Simulation summary

r²SCAN run on AgV₂(P₂O₇)₂ (space group P-1, no. 2) finished: net magnetic moment = 0.14 μB/atom